We ran PW91 on C3 N8 Si3 (Pm, monoclinic) (remark: doubtful: it includes the strain energy of another functional's geometry) and found that its ΔH_f is -0.12 eV per atom. We ran vdW-DF on Sr2CuO4 (I4/mmm) (-1.5% uniaxial strain along [001]) (remark: doubtful) and found that its density of states N(E) averaged over approximately E_F ± 0.2 eV is 0.577 states/eV per atom.